MgSbF5 in P2_1/c, no. 14; HSE06; theoretical direct band gap 5.60 eV; theoretical fundamental gap including spin–orbit effects 5.56 eV; theoretical min. direct gap (incl. SOC) 5.56 eV